First-principles data

When BrCuO2Sr2 in R-3m is calculated with GGA-PBEsol, the calculated smallest direct gap is 2.538 eV.

We ran HSE on BaSrZrTiO6 in Pmm2 (+0.75% uniaxial strain along [001]) and found that its calculated smallest direct gap is 4.018 eV.

We ran HSE06@PBE on Sn2Ge3SiN8 in Cm and found that its calculated smallest direct gap is 2.336 eV.

We ran DFT-LDA on PbSrSn2O6 in Fm-3m and found that its calculated smallest direct gap is 0.613 eV.

We ran HSE on yttrium scandium gallium nitride (YSc2Ga3N6) in P3m1 (at 9 GPa) and found that its calculated smallest direct gap is 2.361 eV.

When ordered MoS0.5Se1.5 in P3m1 is calculated with vdW-DF, the calculated smallest direct gap is 0.920 eV.

We ran SCAN on Ga2AlP2Sb in I-4m2 and found that its calculated smallest direct gap is 0.664 eV.

We ran GLLB-SC on ordered Ge0.5Si0.5O2 in P2_1 (ε_[100] = +0.5%, uniaxial) and found that its calculated smallest direct gap is 7.983 eV.

We ran vdW-DF-C09 on AlBNP in P-6m2 (remark: doubtful: the gap is so narrow that the bands may be crossed or inverted) and found that its calculated smallest direct gap is 0.430 eV.

When beta-cesium lead triiodide is calculated with PBE+D3(BJ), the calculated smallest direct gap is 1.544 eV.

We ran HSE06@PBE on beta-gallium(III) oxide (under biaxial strain of +2.4% in the (001) plane, other dimensions fixed) and found that its calculated smallest direct gap is 3.552 eV. Experiment gives unstrained Ga2O3 (β, monoclinic, C2/m) a smallest direct gap of 4.76 eV.

We ran revPBE+D3 on gold lithium chloride (AuLi2Cl3) in Cmcm and found that its calculated smallest direct gap is 2.131 eV.

When ordered Ge1.5Si1.5N4 in R3 (-1.2% biaxial strain parallel to (0001)) is calculated with GLLB-SC, the calculated smallest direct gap is 4.818 eV.

We ran GGA-PBE on ordered Hf0.5Zr0.5O2 in P2_1/c and found that its calculated smallest direct gap is 3.845 eV.

We ran HSE on TiWO5 in I4mm (at 6 GPa) and found that its calculated smallest direct gap is 2.120 eV.

When scandium gallium oxide (Sc3GaO6) in R3 (at 12 GPa) is calculated with PBE0, the calculated smallest direct gap is 7.409 eV.